Calculated properties

Compound & Symmetry & Functional & Remark & Formation energy [eV atom⁻¹] \\
\hline
TaSn4S5Se5 & Cm & r2SCAN+rVV10 & - & -0.60 \\
α′-Ag3In & Pm-3m & HSE & doubtful: it includes the strain energy of another functional's geometry & -0.06 \\
La2Ni & C2/m & HSE & doubtful: it includes the strain energy of another functional's geometry & -0.17 \\
AgCu9 & Pmmm, orthorhombic & r2SCAN+rVV10 & - & 0.04 \\